First-principles data

| crystal | space group | case | method | remark | result | lab value |
|---|---|---|---|---|---|---|
| AlB2-type MgB₂ | P6/mmm | - | GGA-PBEsol | - | density of states within about 0.4 eV of the Fermi level 0.229 states/eV per atom | - |
| CuF₃ | P6₃22 | neutral F vacancy defect, 24-atom supercell | GGA-PBEsol | doubtful: the cells may be in different spin or electronic states, so their differences needn't come from the stated change | net spin moment of the cell 1 μB | - |
| HfVCo₄ | F4̄3m | neutral vanadium vacancy defect, 24-atom supercell | MS-PBEl | - | density of states within about 0.4 eV of the Fermi level 0.997 states/eV per atom; spin polarisation near the Fermi level 11.79 %; largest spin moment on one atom 1.398 μB | - |
| HgP₂ (100) surface | P4₃2₁2 | 7.9 Å thick layer | r²SCAN | - | electron affinity 4.7 eV | - |
| YAg₉Bi₂ | C2/m | neutral Y-on-Ag antisite defect (site 1 of 3), 36-atom supercell | BEEF-vdW | - | density of states within about 0.4 eV of the Fermi level 0.442 states/eV per atom | - |
| Hf6MnAs2 | P-62m | P substituting for As, 1 in 6 | LDA | - | density of states within about 0.4 eV of the Fermi level 0.918 states/eV per atom; spin polarisation near the Fermi level -0.25 %; net spin moment of the cell 1.788 μB; largest spin moment on one atom 0.446 μB | - |
| chalcopyrite ZnSiP₂ | - | - | HSE06 | - | lattice constant a 5.403 Å; lattice constant c 10.46 Å | a = 5.4, c = 10.441 Å (chalcopyrite, 298 K) |
| Hf₂Sn₂S₅Se₃ | P3m1 | - | r2SCAN0 | - | calculated widest gap near the Fermi level 2.194 eV; calculated gap between filled and empty levels 2.194 eV | - |
| KMgSbBr2Cl4 | C2 | - | PET-OMat-S (machine-learned potential) | - | bulk modulus 14 GPa | - |
| ZnCd₃Ga₂N₂O₄ | P1 | - | r²SCAN | - | hole mass (harmonic mean over directions) 0.934 m_e; energy of mixing from Zn2GaNO2 and Cd2GaNO2 in the Cmc21 structure 8.237 meV/atom | - |
| CsBr₃ (112̄0) surface | R3̄m | 6.4 Å thick layer | r²SCAN | - | ionization potential 6.8 eV | - |
| TaMo₃W₄B₄ | Amm2 | - | BEEF-vdW | doubtful: it includes the strain energy of another functional's geometry | energy of mixing from TaWB and MoWB in the P4/mbm structure -3.553 meV/atom | - |
| Rh₄Pt₅Zn (110) surface | P4/mmm | 3.9 Å thick layer | r²SCAN | - | mean distance to the nearest neighbour 2.590 Å; distance between the film's outermost nuclei 2.775 Å; shortest distance between two atoms 2.546 Å | - |
| SrPdSb (112̄0) surface | P6₃/mmc | 9.0 Å thick layer | BEEF-vdW | - | calculated band gap 0.0 eV | - |
| melilite-type Be₂Pr₂GeO₇ | - | - | r²SCAN | not the ground state | largest spin moment on one atom 1.919 μB | - |
| Ca₂Bi₂O₇ | Imma | - | HSE06 | - | volume 14 Å³ per atom | - |